Q: What does r2SCAN give for orthorhombic LaTaN₂O (Pmc2₁, #26) (remark: without LO-TO splitting)?
A: The highest optical phonon frequency at Γ is 925 1/cm.

Task: estimate the HSE06 result for cubic K₃WS₄ (I-43m, #217).
Answer: near-Fermi-level density of states (DOS, window half-width ≈ 0.4 eV) 0.501 states/eV per atom, single-crystal elastic constant C11 41.01 GPa, single-crystal elastic constant C12 4.74 GPa and single-crystal elastic constant C44 -2.88 GPa